Simulation summary

crystal  method  remark  result
amorphous Ta54Ba31Zr15 oxide  r2SCAN+rVV10  a learned potential made the glass  mass density (ρ) 6.743 g/cc; elastic modulus (E) 72.065 GPa; mean coordination of the cations 6.470; average bond distance 2.309 Å; formation energy -3.270 eV atom⁻¹
melt-quenched amorphous magnesium silicon oxynitride (Si/(Mg+Si) = 0.41, N/(N+O) = 0.12)  a learned potential  -  mass density (ρ) 2.789 g/cc; total atomic number density 83.605 atoms/nm³; average cation CN 4.516
melt-quenched amorphous Zr0.58N0.34Pd0.08  DFT (r2SCAN)  a learned potential made the glass; some cells are partly ordered  mass density (ρ) 6.85 g/cc
melt-quenched amorphous Al0.42Hf0.36Y0.22O1.68  r2SCAN+rVV10  a learned potential made the glass  mass density (ρ) 6.23 g/cc
a-Co0.89Ta0.11  DFT (r2SCAN)  a learned potential made the glass  mass density (ρ) 10.319 g/cc; average CN 12.507; average bond distance 2.554 Å; formation energy 0.079 eV atom⁻¹
melt-quenched amorphous B0.53P0.26Si0.21O1.86  r2SCAN+rVV10  a learned potential made the glass  mass density (ρ) 2.24 g/cc
amorphous Ge32Si18Te50  r2SCAN+rVV10  a learned potential made the glass  mass density (ρ) 4.925 g/cc; elastic modulus (E) 28.884 GPa; average CN 3.000; average bond distance 2.586 Å; formation energy 0.066 eV atom⁻¹
melt-quenched amorphous Bi0.63Pb0.24Zn0.13O1.32  r2SCAN+rVV10  a learned potential made the glass; the cells have voids  mass density (ρ) 8.03 g/cc
melt-quenched amorphous Se0.354S0.326As0.27Sb0.05  a learned potential  -  mass density (ρ) 3.724 g/cc; total atomic number density 34.657 atoms/nm³; mean coordination number (MCN) 2.346
melt-quenched amorphous Hf0.51Al0.25La0.24O1.75  r2SCAN+rVV10  a learned potential made the glass  mass density (ρ) 7.362 g/cc; elastic modulus (E) 115.187 GPa; mean coordination of the cations 6.155; average bond distance 2.166 Å; formation energy -3.638 eV atom⁻¹
melt-quenched amorphous Zr0.43Hf0.36Mg0.21O1.79  r2SCAN+rVV10  a learned potential made the glass  mass density (ρ) 6.732 g/cc; elastic modulus (E) 139.237 GPa; mean coordination of the cations 6.139; average bond distance 2.104 Å; formation energy -3.574 eV atom⁻¹
melt-quenched amorphous silicon oxynitride (N/(N+O) = 0.51)  r2SCAN+rVV10  a learned potential made the glass  mass density (ρ) 2.74 g/cc
melt-quenched amorphous Ta0.62Mg0.38O1.93  r2SCAN+rVV10  a learned potential made the glass  mass density (ρ) 6.751 g/cc; elastic modulus (E) 107.068 GPa; mean coordination of the cations 5.510; average bond distance 1.995 Å; formation energy -3.040 eV atom⁻¹
melt-quenched amorphous Se0.55Sb0.27As0.18  r2SCAN+rVV10  a learned potential made the glass  mass density (ρ) 5.035 g/cc; elastic modulus (E) 19.812 GPa; average CN 2.543; average bond distance 2.579 Å; formation energy -0.121 eV atom⁻¹
amorphous Ge32Sn11Se29Te28  r2SCAN+rVV10  a learned potential made the glass  mass density (ρ) 5.25 g/cc
a-Zr-Co (20 at.% Co, balance Zr)  DFT (r2SCAN)  a learned potential made the glass  mass density (ρ) 6.87 g/cc